Simulation summary

1. rhenium platinum sulfide RePtS$_{4}$ (No. 10): DFT (LDA) formation energy -0.6 eV per atom
2. Y3TaO7 (Cmmm): SevenNet-l3i5 (machine-learned potential) formation energy -3.4 eV per atom
3. GaAlP2 (Cm), Cm order with 44% unlike pairs: LAK (remark: doubtful: it includes the strain energy of another functional's geometry) formation energy -0.7 eV per atom
4. KLaHfTiO$_{6}$ (No. 216): LAK formation energy -3.5 eV per atom
5. strontium hafnium zirconium oxide Sr$_{3}$HfZrO$_{7}$ (No. 107): LAK (remark: doubtful: it includes the strain energy of another functional's geometry) formation energy -3.6 eV per atom
6. strontium bismuth titanium oxide SrBi$_{2}$TiO$_{6}$ (No. 123): DFT (PBEsol) formation energy -1.1 eV per atom
7. DyNi2Ga (Pnma): DFT (PBE) formation energy -0.5 eV per atom
8. zirconium titanium nickel silicide Zr$_{2}$TiNiSi$_{4}$ (No. 6): MACE-MPA-0 (machine-learned potential) formation energy -0.7 eV per atom
9. cubic Cs2I6LiSb (Fm-3m): r2SCAN+SOC (remark: doubtful: it includes the strain energy of another functional's geometry) formation energy -1.3 eV per atom
10. Pb$_{2}$CGe (No. 160): DFT (r2SCAN) formation energy 0.4 eV per atom
11. scandium aluminum indium nitride Sc$_{3}$Al$_{2}$InN$_{6}$ (No. 25): DFT (PBEsol) formation energy -1.4 eV per atom
12. HfSi$_{3}$CGe$_{3}$ (No. 25): DFT (LDA) (remark: doubtful: it includes the strain energy of another functional's geometry) formation energy 0.1 eV per atom
13. Bi$_{2}$Sb$_{2}$Se$_{3}$Te$_{3}$ (No. 8): DFT (LDA) (remark: doubtful: it includes the strain energy of another functional's geometry) formation energy -0.2 eV per atom
14. vanadium tungsten oxide VWO$_{5}$ (No. 107): rSCAN (remark: doubtful: it includes the strain energy of another functional's geometry) formation energy -2.3 eV per atom
15. magnesium tin oxide MgSnO$_{2}$ (No. 99): DFT (LDA) (remark: doubtful: it includes the strain energy of another functional's geometry) formation energy -2.0 eV per atom
16. A-type Y$_{2}$O$_{3}$ (No. 164): vdW-DF-cx formation energy -3.9 eV per atom [lab value: Y2O3 (Ia-3): formation enthalpy = -1905.3 kJ/mol (298 K)]
17. TiOHCl (No. 25): DFT (PBE) formation energy -1.3 eV per atom
18. magnesium lead tin sulfide MgPb$_{2}$Sn$_{3}$S$_{6}$ (No. 123): LAK (remark: doubtful: it includes the strain energy of another functional's geometry) formation energy -0.7 eV per atom
19. tin zinc hafnium oxide SnZn$_{3}$Hf$_{4}$O$_{12}$ (No. 204): DFT (r2SCAN) (remark: doubtful: it includes the strain energy of another functional's geometry) formation energy -2.9 eV per atom
20. InGa2Sb3 (Imm2): DFT (PBE) formation energy -0.1 eV per atom
21. copper manganese oxide CuMn$_{5}$O$_{8}$ (No. 119): PBE+U formation energy -1.9 eV per atom
22. HfTaNbSi6 (P2): SCAN (remark: doubtful: it includes the strain energy of another functional's geometry) formation energy -0.5 eV per atom
23. WPI (No. 187): rev-vdW-DF2 formation energy 0.2 eV per atom
24. CdZn3O4 (Cm), P1 order with 46% unlike pairs: DFT (PBEsol) formation energy -1.4 eV per atom